Simulation summary

* orthorhombic ordered PbSnSTe0.5Se0.5 (space group #25), (001) plane strained biaxially by +1%: PET-MAD-S 1.6 (machine-learned potential) energy relative to the unstrained structure 1.359 meV/atom, ⟨σ∥⟩ (tension positive) 0.720 GPa
* tetragonal magnesium iron oxide MgFeO2 (space group #123): SevenNet-l3i5 (machine-learned potential) elastic tensor component C11 255.7 GPa, elastic tensor component C12 158.0 GPa, elastic tensor component C13 -6.93 GPa, elastic tensor component C33 217.8 GPa, elastic tensor component C44 -13.66 GPa
* rhombohedral GeSb2S4 (space group #166): r2SCAN+rVV10 cell volume per atom 22.6 Å³/atom
* orthorhombic scandium manganese germanide Sc3Mn2Ge3 (space group #63): PBE net magnetic moment μ 0.00 Bohr magnetons per atom
* orthorhombic Nb3CN2 (space group #59), (001) plane strained biaxially by -3%: PBE cell volume per atom 10.6 Å³/atom
* h-ScN (space group #194): GW (G0W0 from PBE) theoretical bandgap energy 1.36 eV; vs measured: ScN (Fm-3m): band gap 0.9 eV
* VN (space group Fm-3m): MACE-MPA-0 (machine-learned potential) longitudinal wave velocity of the polycrystalline aggregate 8.060 km/s, transverse sound velocity vt of the polycrystalline aggregate 3.832 km/s, θD from the mean sound velocity 630.8 K; vs measured: Debye temperature 420 K (B1, calorimetric, computed per mole of metal atoms only, low-temperature specific heat)
* monoclinic Lu4ZrO4Se4 (space group #12): MACE-MPA-0 (machine-learned potential) formation enthalpy -2.78 eV/atom
* tetragonal LiBO2, under uniaxial strain of -1% in the [001] direction: PBEsol lowest ω_opt(Γ) (< 0 if imaginary) 297.7 cm^-1, ε∞ (isotropic average) 2.971, n_avg (long-wavelength limit, mean over directions) 1.724, ne − no 0.018
* monoclinic SnSi2O6 (space group #5), under uniaxial strain of +1.5% in the [100] direction: PBEsol unit-cell parameter a 9.339 Å, length of lattice vector b 4.852 Å, cell length c 5.650 Å, volumetric mass density 3.514 g cm⁻³, avg. NN distance rNN 1.660 Å, min. O–1NN distance 1.621 Å
* cubic cobalt silicide CoSi (space group #225): LDA density of electronic states g(E) within roughly 0.2 eV on either side of the Fermi level 0.703 states/eV per atom, Fermi velocity averaged over the Fermi surface 4.519 10⁵ m/s, structural energy difference relative to the P213 form 742.9 meV/atom
* calcite-type CoCO3, under uniaxial strain of +3% in the [0001] direction: PBEsol net magnetic moment μ 0.00 Bohr magnetons per atom
* orthorhombic intermetallic MnFeCoNi5 (space group #25): PBE net magnetic moment μ 1.30 Bohr magnetons per atom
* ordered In0.5Ga0.5S, nanosheet, uniaxial strain of -1.5% in the sheet plane, transverse to the shortest primitive vector: PBE (remark: doubtful) ionization potential 6.11 eV
* cubic strontium cadmium fluoride SrCd3F8 (space group #221), at 8 GPa: PBEsol lowest ω_opt(Γ) (< 0 if imaginary) 112.6 cm^-1, ε∞ (isotropic average) 2.711, n_avg (long-wavelength limit, mean over directions) 1.646, ne − no 0.000
* trigonal Al3NPAs (space group #156), under uniaxial strain of -1.5% in the [0001] direction: PBE+D3 cell volume per atom 17.6 Å³/atom